Simulation summary

MACE-MPA-0 (machine-learned potential) gives La3Ni2B2N3 in No. 139 (+1.2% biaxial strain in the (001) plane) an energy relative to the unstrained structure of 2.580 meV per atom and an average in-plane stress (σxx + σyy)/2 (tensile > 0) of 2.357 GPa.
CHGNet 0.3.0 (machine-learned potential) predicts that GeSi2N4 in No. 74 (+2.4% uniaxial strain along [100], other dimensions held) has an energy relative to the unstrained structure of 6.188 meV per atom and a stress along the uniaxial loading direction (positive for tension) of 9.179 GPa.
PET-OMAD-S (machine-learned potential) gives Ta3CN2 in No. 25 (-0.8% uniaxial strain along [100]) an energy relative to the unstrained structure of 1.291 meV per atom and a stress along the uniaxial loading direction (positive for tension) of -4.614 GPa.
rigid-ion Morse (force field) gives ZrGeSi2O8 in C2 (-1.5% biaxial strain in the (100) plane) an energy relative to the unstrained structure of 0.248 meV per atom and an average in-plane stress (σxx + σyy)/2 (tensile > 0) of -0.177 GPa.
DFT-PBE predicts that ordered In0.2Ga0.8As in No. 44 (+1% biaxial strain in the (001) plane) has an energy relative to the unstrained structure of 1.351 meV per atom and an average in-plane stress (σxx + σyy)/2 (tensile > 0) of 0.912 GPa.
MACE-MPA-0 (machine-learned potential) predicts that CsCl-type MnHg in No. 221 (-1.5% biaxial strain in the (111) plane) has an energy relative to the unstrained structure of 4.258 meV per atom and an average in-plane stress (σxx + σyy)/2 (tensile > 0) of -2.539 GPa.
CHGNet 0.3.0 (machine-learned potential) gives wurtzite LiF in P63mc (-1% biaxial strain in the (11-20) plane) an energy relative to the unstrained structure of 0.268 meV per atom and an average in-plane stress (σxx + σyy)/2 (tensile > 0) of -0.416 GPa.
MACE-MPA-0 (machine-learned potential) predicts that the indium aluminum oxide InAlO3 in No. 160 (-1.5% biaxial strain in the (10-10) plane) has an energy relative to the unstrained structure of 4.507 meV per atom and an average in-plane stress (σxx + σyy)/2 (tensile > 0) of -4.363 GPa.
PET-OMAD-S (machine-learned potential) predicts that the zirconium aluminum carbide Zr5Al2C3 in No. 166 (-3% uniaxial strain along [11-20]) has an energy relative to the unstrained structure of 10.38 meV per atom and a stress along the uniaxial loading direction (positive for tension) of -6.912 GPa.
DFT (LDA) predicts that Te in No. 221 (-3.6% biaxial strain in the (001) plane) (remark: doubtful: it includes the strain energy of another functional's geometry) has an energy relative to the unstrained structure of 13.65 meV per atom.
PET-OMat-S (machine-learned potential) predicts that a nanosheet of Sb2SeTe2 (-3% biaxial strain in its plane) has an energy relative to the unstrained structure of 12.03 meV per atom and a mean normal membrane stress (tension positive) of -2.024 N/m.
DFT-PBEsol predicts that InOF in No. 70 (+6.75% shear strain between [100] and [010]) has an energy relative to the unstrained structure of 12.93 meV per atom and a τ of 4.864 GPa.
EAM (force field) predicts that ordered W0.5Mo0.5Al5 in No. 149 (+2.25% shear strain between [11-20] and [1-100]) has an energy relative to the unstrained structure of 0.617 meV per atom and a τ of 0.529 GPa.
DFT-PBEsol predicts that the lead tin oxide PbSnO3 in No. 87 (-2% biaxial strain in the (001) plane) has an energy relative to the unstrained structure of 2.812 meV per atom and an average in-plane stress (σxx + σyy)/2 (tensile > 0) of -1.067 GPa.
DFT-PBE predicts that cubic perovskite BaTiO3 (-1% biaxial strain in the (111) plane) has an energy relative to the unstrained structure of 3.245 meV per atom and an average in-plane stress (σxx + σyy)/2 (tensile > 0) of -3.770 GPa.
MACE-MPA-0 (machine-learned potential) gives the Co-Ni-Al compound CoNiAl2 in No. 63 (+2% biaxial strain in the (001) plane) an energy relative to the unstrained structure of 9.606 meV per atom and an average in-plane stress (σxx + σyy)/2 (tensile > 0) of 6.177 GPa.
DFT-r2SCAN gives the titanium vanadium tungsten silicide Ti2VWSi8 in No. 21 (-3% biaxial strain in the (001) plane, other dimensions held) (remark: doubtful) an energy relative to the unstrained structure of 37.67 meV per atom.
PET-OMat-S (machine-learned potential) predicts that Hf5Ge3 in P63/mcm (-0.5% biaxial strain in the (10-10) plane) has an energy relative to the unstrained structure of 0.716 meV per atom and an average in-plane stress (σxx + σyy)/2 (tensile > 0) of -1.175 GPa.
Stillinger-Weber (force field) predicts that Cd2ZnS2Se in No. 44 (-2.4% uniaxial strain along [010]) has an energy relative to the unstrained structure of 3.984 meV per atom and a stress along the uniaxial loading direction (positive for tension) of -2.157 GPa.
MACE-MPA-0 (machine-learned potential) predicts that Pb2HfGeN4 in No. 8 (+3% uniaxial strain along [100], other dimensions held) has an energy relative to the unstrained structure of 5.552 meV per atom and a stress along the uniaxial loading direction (positive for tension) of 3.425 GPa.
DFT-PBE predicts that a nanosheet of WSeTe (+1% biaxial strain in its plane) has an energy relative to the unstrained structure of 2.578 meV per atom and a mean normal membrane stress (tension positive) of 1.182 N/m.
EAM (force field) gives the Fe-Co-Pt-Ni compound Fe3CoPt3Ni5 in No. 25 (+3% biaxial strain in the (001) plane) an energy relative to the unstrained structure of 5.783 meV per atom and an average in-plane stress (σxx + σyy)/2 (tensile > 0) of 2.083 GPa.
DFT-PBEsol predicts that ordered Sn0.5Ge0.125Si0.375 in No. 25 (-1.2% biaxial strain in the (010) plane) has an energy relative to the unstrained structure of 2.720 meV per atom and an average in-plane stress (σxx + σyy)/2 (tensile > 0) of -1.350 GPa.
Tersoff (force field) predicts that ordered Ge0.375Si0.625 in No. 156 (-3% biaxial strain in the (0001) plane) has an energy relative to the unstrained structure of 25.03 meV per atom and an average in-plane stress (σxx + σyy)/2 (tensile > 0) of -6.596 GPa.